DFT results

We ran PBEsol+D3(BJ) on tetragonal RbAgBr2 (space group P4/nmm, No. 129) (remark: without LO-TO splitting) and found that its highest zone-center phonon is 188 cm⁻¹.

When tetragonal CaNiSi3 (space group I4mm, No. 107) is calculated with DFT-PBEsol, the bulk modulus is 106 GPa.

When orthorhombic ScAl3N4 (space group Amm2, No. 38) (under biaxial strain of -1% in the (010) plane) is calculated with M06-HF, the calculated smallest direct gap is 9.789 eV.

When orthorhombic Pd4Ga (space group Cmmm, No. 65) (lattice fixed to that of Pd4Si) is calculated with DFT-r2SCAN, the mean distance to the nearest neighbour is 2.456 Å and the mean distance from the Ga site to its 8 nearest neighbours is 2.458 Å.

We ran MS0 on cubic Fe3GaN (space group Pm-3m, No. 221) (remark: doubtful: a missing or small moment may come from starting with too little spin, or none) and found that its formation energy is 0.08 eV per atom.

When monoclinic Ca4MnFeN4 (space group Cm, No. 8) is calculated with AM05 (remark: not the ground state), the magnetic moment is 0.28 μB per atom.

When hexagonal PtZn2Si (space group P6_3/mmc, No. 194) is calculated with DFT-r2SCAN, the calculated band gap is 0.00 eV.

We ran r2SCAN+rVV10 on orthorhombic Nb5Ag (space group Cmmm, No. 65) (lattice fixed to that of Nb5Cu) and found that its density of states within about 0.2 eV of the Fermi level is 0.885 states/eV per atom.